Calculated properties

We ran r²SCAN ΔSCF on r²SCAN+rVV10 geometries on a C atom (bonded to H, O and C) of intact adsorbed MeCHO on dehydrated amorphous SiO2 surface exposing strained silicon atoms and bearing 1.4 free OH groups per square nanometer (adsorbed at a surface density of 0.69 × 10¹⁴ per cm²) (remark: not checked against measurements; one small patch, and a learned potential made the glass; the surface is metastable, as it has a lower form; at best metastable, as a reacted form is lower; less sure, as electrons probably drifted into a level that the hole pulls down) and found that its core-level C 1s binding-energy shift (relative to C bonded to H, O and C in gaseous MeCHO) is 0.62 eV and its final-state (screening) part of the C 1s shift (relative to C bonded to H, O and C in gaseous MeCHO) is -2.24 eV.
When a C atom (in C4F5; bonded to 2 F and C; 1.1 Å above the adsorbate-free surface's top heavy atom) of reacted hexafluorobutadiene (split into C4F5 (on Si) and F (on Si)) on Si(100)-(2×1):H,OH with one of each on every dimer and all OH along the same edge of the row (adsorbed at a surface density of 0.85 × 10¹⁴ per cm²) is calculated with PBEsol ΔSCF on r²SCAN+rVV10 geometries (remark: not checked against measurements; other products may be lower; less sure, as electrons probably drifted into a level that the hole pulls down), the C 1s binding energy minus that of C bonded to 2 F and C in gaseous C4F6 is -2.44 eV.
We ran HSE06 ΔSCF on r²SCAN+rVV10 geometries on a C atom (in CHO2; bonded to H and 2 O) of reacted HCOOH (split into CHO2 (on Zr) and H (on O)) on hydroxylated monoclinic ZrO2(-111), with 4.5 bridging OH per nm² (coverage 0.75 per nm²) (remark: not checked against measurements; other products may be lower; less sure, as electrons probably drifted into a level that the hole pulls down) and found that its ΔBE(C 1s) vs. C bonded to H and 2 O in HCOOH(g) is -1.98 eV.
When a C atom (in C4H10AlO; bonded to H, O and 2 C) of reacted AlMe2(OiPr) (split into C4H10AlO (on Mo) and CH3 (on Mo)) on bare Mo(110) slab (adsorbed at a surface density of 0.89 × 10¹⁴ per cm²) is calculated with r²SCAN ΔSCF on r²SCAN+rVV10 geometries (remark: not checked against measurements; other products may be lower), the core-level C 1s binding-energy shift (relative to C bonded to H, O and 2 C in gaseous AlMe2(OiPr), after adding the adsorbate-free surface's work function) is -0.53 eV, the initial-state part of the C 1s shift (relative to C bonded to H, O and 2 C in gaseous AlMe2(OiPr), after adding the adsorbate-free surface's work function) is 1.75 eV and the final-state (screening) part of the C 1s shift (relative to C bonded to H, O and 2 C in gaseous AlMe2(OiPr), after adding the adsorbate-free surface's work function) is -2.28 eV.
We ran PBEsol ΔSCF on r²SCAN+rVV10 geometries on a C atom (in C4H9S; bonded to 2 H and 2 C; one of 2 alike) of reacted BuSH (split into C4H9S (on Co) and H (on Co)) on bare Co(0001) (coverage 1.19 per nm²) (remark: not checked against measurements; other products may be lower; the hole is probably overscreened in this small cell) and found that its core-level C 1s binding-energy shift (relative to C bonded to 2 H and 2 C in gaseous BuSH, 1.52 and 1.53 Å from its heavy neighbours, after adding the adsorbate-free surface's work function) is -1.07 eV.
We ran r²SCAN ΔSCF on r²SCAN+rVV10 geometries on a C atom (bonded to 3 H, N and Hf) of intact adsorbed Hf(NEtMe)4 on hydroxyl-covered monoclinic HfO2(-111) with OH densities of 2.3 nm⁻² (terminal) and 2.3 nm⁻² (bridging) (adsorbed at a surface density of 0.76 × 10¹⁴ per cm²) (remark: not checked against measurements) and found that its EB(C 1s) − EB(C 1s of C bonded to 3 H and one N in gaseous TEMAH) is -0.93 eV, its C 1s initial-state shift vs. C bonded to 3 H and N in TEMAHf vapor is 0.32 eV and its screening contribution to the C 1s binding energy shift with respect to C bound to 3 H and N in gaseous TEMAH is -1.25 eV.
When a C atom (in C5HF6O2, which has no bond to the surface; bonded to 3 F and C; one of 2 alike) of reacted hexafluoroacetylacetone (enol) (split into C5HF6O2 (with no bond to the surface) and H (on N)) on amorphous Si3N4 slab terminated by NH2 (4.3 nm⁻²) and NH (4.3 nm⁻²) (adsorbed at a surface density of 0.86 × 10¹⁴ per cm²) is calculated with PBEsol ΔSCF on r²SCAN+rVV10 geometries (remark: not checked against measurements; one small patch, and a learned potential made the glass; the surface is metastable, as it has a lower form; other products may be lower), the ΔEB(C 1s) relative to the free Hhfac molecule's C bonded to 3 F and C (non-H neighbours at 1.32, 1.34, 1.35 and 1.54 Å) is -2.66 eV.
When a C atom (in C12H31N4W; bonded to 3 H and N; 0.6 Å above the adsorbate-free surface's top heavy atom; one of 3 alike) of reacted W(NtBu)2(NMe2)2 (turned into C12H31N4W (with H from the slab, on O)) on am-Al2O3 with a surface OH concentration of 7.2 per nm² (adsorbed at a surface density of 0.45 × 10¹⁴ per cm²) is calculated with r²SCAN ΔSCF on r²SCAN+rVV10 geometries (remark: not checked against measurements; one small patch, and a learned potential made the glass; the surface is metastable, as it has a lower form; other products may be lower), the core-level C 1s binding-energy shift (relative to C bonded to 3 H and N in gaseous W(NtBu)2(NMe2)2) is -0.27 eV, the initial-state part of the C 1s shift (relative to C bonded to 3 H and N in gaseous W(NtBu)2(NMe2)2) is 0.54 eV and the final-state (screening) part of the C 1s shift (relative to C bonded to 3 H and N in gaseous W(NtBu)2(NMe2)2) is -0.81 eV.